Calculated properties

crystal & symmetry & case & functional & interatomic distance d_C–Mo from the defect C, averaged over 3 adjacent Mo atoms [Å] & P–C bond length at the defect [Å] & net integrated spin magnetization [μB] \\
\hline
molybdenite (MoS$_2$) & P6$_3$/mmc, No. 194 & C$_{\mathrm{S}}$–P$_{\mathrm{S}}$, 2H polytype, at the measured lattice, charge -1, C3v symmetry & r2SCAN meta-GGA & 2.012 & 2.094 & 0 \\